Computed values

PBEsol gives Ga7As6Sb in I-4m2 an enthalpy of formation of -0.27 eV per atom.

PBEsol gives ZnZr2 in C2/m an enthalpy of formation of -0.18 eV per atom.

optB88-vdW predicts that Zn6Ni3Rh2Co in Immm (remark: doubtful: it includes the strain energy of another functional's geometry) has an enthalpy of formation of -0.25 eV per atom.

vdW-DF-cx predicts that ZnPtSc in P-62m (remark: doubtful: it includes the strain energy of another functional's geometry) has an enthalpy of formation of -0.92 eV per atom.

WC predicts that Ta4GeSiN2 in P-6m2 (remark: doubtful: it includes the strain energy of another functional's geometry) has an enthalpy of formation of -0.66 eV per atom.

HSE06 gives VZrHfN3 in P3m1 (remark: not the ground state; doubtful: it includes the strain energy of another functional's geometry) an enthalpy of formation of -1.49 eV per atom.

PBEsol predicts that Nb2Se5 in C2/c has an enthalpy of formation of -0.53 eV per atom.

HSE06 predicts that Mo2RuAl in P4mm (remark: doubtful: it includes the strain energy of another functional's geometry) has an enthalpy of formation of -0.19 eV per atom.

r2SCAN-L predicts that Pd3TeS3Se2 in Cm (remark: doubtful: it includes the strain energy of another functional's geometry) has an enthalpy of formation of -0.25 eV per atom.

r2SCAN+D3(BJ) gives InCd2AgS4 in I-42m an enthalpy of formation of -0.74 eV per atom.

BEEF-vdW gives In4Ru3FeSc4 in Imm2 (remark: doubtful: it includes the strain energy of another functional's geometry) an enthalpy of formation of -0.31 eV per atom.

r²SCAN predicts that SiTiN2O in I4mm has an enthalpy of formation of -1.75 eV per atom.

AM05 predicts that VYN2 in P63/mmc has an enthalpy of formation of -1.29 eV per atom.

LDA predicts that Bi3O4Br in P4/mmm has an enthalpy of formation of -1.47 eV per atom.

HSE06 gives PtVS3Te in P3m1 (remark: doubtful: it includes the strain energy of another functional's geometry) an enthalpy of formation of -0.65 eV per atom.

r2SCAN+rVV10 gives PbZnAg2Se4 in I-4 (remark: doubtful: it includes the strain energy of another functional's geometry) an enthalpy of formation of -0.32 eV per atom.